Compound	Space group	Case	Method	Remark	Result
the gas-phase dissociative ionization e⁻ + MoF5(NCO) → MoF5 + NCO⁺ + 2 e⁻	-	-	r2SCAN-D4//ωB97X-D3(BJ)	not checked against measurements	0 K thermochemical limit for the reaction 14.57 eV
reaction Ir(EtCp)(cod)* → Ir(cod)* + (EtCp)* on Si-terminated IrSi(011) (axes b < a < c)	-	cod: 1,5-cyclooctadiene	RPBE//rev-vdW-DF2	the barrier may be far too high, as the path may not begin at the reactant's lowest pose; DFT didn't follow the whole path; the reactant is unbound in this method, so this means little	ETS − EIS, with the adsorbed reactant as initial state 1.42 eV
the reaction AlHI2* → AlHI* + I* on Al/Ir-terminated IrAl(110)	-	-	RPBE//rev-vdW-DF2	this method puts whole depositions too far uphill; a bond is so stretched that an adsorbate may be little more than its pieces	surface reaction energy ΔE, each adsorbate in its own cell -0.44 eV
N vacancy in a stack of monoclinic ZrO2(010) between TiN(001) electrodes with 5.5 more O per nm²	-	at interface 1, in the electrode monolayer next to the oxide, with 5 Ti–defect bonds, 9.2×10¹³ cm⁻²	HSE06	one site in one model; the defect moves or rebonds away from this site; includes a wider rearrangement of the stack; not checked against measurements	E_f at the electrode's EF (N2 molecule reference) -0.94 eV
3C-SiC	F-43m, no. 216	Ta incorporated on the Si sublattice, [defect] = 1×10²⁰ cm⁻³, q = +1, ignoring scattering from mobile carriers	HSE06 (partly with r2SCAN force constants) + T-matrix and Boltzmann transport	the same calculation in r2SCAN missed its lab check on dopants that give free carriers; the defect's scattering is probably a little low; from a small supercell, whose images affect the defect strongly	mean defect scattering rate of 2 THz phonons 3.7 ns⁻¹; mean defect scattering rate of 3 THz phonons 62 ns⁻¹; mean defect scattering rate of 4 THz phonons 890 ns⁻¹; mean defect scattering rate of 6 THz phonons 120 ns⁻¹; mean defect scattering rate of 8 THz phonons 87 ns⁻¹; mean defect scattering rate of 12 THz phonons 72 ns⁻¹
a shorted capacitor of tetragonal (P4mm) PbTiO3 (001) between Pd(001) electrodes	-	17 cation planes thick, ending in TiO2, fcc Pd strained to fit the film, abrupt single-domain model, planes counted from the interface that the polarization points away from	r2SCAN+rVV10	not checked against measurements	out-of-plane polar off-centering of cations relative to anions in cation plane 1 0.27 angstrom; out-of-plane polar off-centering of cations relative to anions in cation plane 2 0.32 angstrom; out-of-plane polar off-centering of cations relative to anions in cation plane 3 0.28 angstrom; out-of-plane polar off-centering of cations relative to anions in cation plane 4 0.35 angstrom; out-of-plane polar off-centering of cations relative to anions in cation plane 5 0.27 angstrom; out-of-plane polar off-centering of cations relative to anions in cation plane 6 0.35 angstrom
gaseous ICl3	-	name: iodine trichloride	binary-encounter-Bethe (BEB) theory on Hartree-Fock orbitals with an ωB97M-V threshold	not checked against measurements	peak value of the total electron ionisation cross-section Q_ion 13.7 Å²; electron kinetic energy at the ionisation cross-section peak (E_peak) 68 eV
decomposition of adsorbed Mo(C6H6)(CO)3 to adsorbed Mo(C6H6)(CO)2 and adsorbed CO on Mo(110) with 11.4 preadsorbed O atoms per nm²	-	supercell area of 1.75 nm²	harmonic transition-state theory on optB88-vdW//rev-vdW-DF2	the same calculation in rev-vdW-DF2 missed its lab check on clean surfaces' barriers; the layer has a lower arrangement that the search missed; the layer rearranges into a higher form than its reference, and a lower one may exist	log10(reaction probability per collision from the gas) at 300 °C, site blocking by the layer ignored 0.0
clean (-111) surface of monoclinic HfO2	-	one impact of a neutral 50 eV Ar atom, incident along the normal, on a line that passes 0.83 Å from O 1.0 Å below the top and 1.46 Å from Hf 1.5 Å below the top, slab at 0 K	r2SCAN+rVV10 on r2SCAN geometries	not checked against measurements; one trajectory, not a mean	ΔE from the pre-impact slab and free projectile to the relaxed slab and everything that left it, at rest 0.96 eV
reaction WOCl4(AsH3)(g) → WOCl3(AsH3)(g) + Cl(g)	-	-	B2GP-PLYP-D3(BJ)//ωB97X-D3(BJ)	not checked against measurements	bond dissociation energy at 0 K 2.68 eV
gas-phase reaction BCl2(SMe) → BCl2 + SMe	-	-	ωB97M-V//PBE0-D3(BJ)	not checked against measurements	bond dissociation enthalpy, ΔH_298 436.6 kJ/mol; ΔG (298 K, 1 bar) 386 kJ/mol; ΔG (500 K, 1 bar) 352 kJ/mol; ΔG (700 K, 1 bar) 318 kJ/mol
the reaction SiH2OC(CH3)(CHC(CH3)(O))* → SiHOC(CH3)(CHC(CH3)(O))* + H* on Si-terminated MnP-type RhSi(011) (axes b < a < c)	-	-	harmonic transition-state theory on optB88-vdW//rev-vdW-DF2	the same calculation in rev-vdW-DF2 missed its lab check on barriers	decadic logarithm of the forward rate coefficient in s⁻¹ at 200 °C 11.0; decadic logarithm of the forward rate coefficient in s⁻¹ at 300 °C 11.4; decadic logarithm of the forward rate coefficient in s⁻¹ at 400 °C 11.7; log10 of the backward rate constant in site⁻¹ s⁻¹ at 300 °C and unit coverages 9.4